Formula & Symmetry & System & Theory & Result \\
\hline
B1 K3 O3 & P6$_3$/m & using the Tl$_3$BO$_3$ cell parameters & PBEsol & computed smallest direct gap 1.350 eV \\
ZnGe4O9 & C2 & - & BLYP+D3(BJ) & formation energy from the elements -1.53 eV per atom \\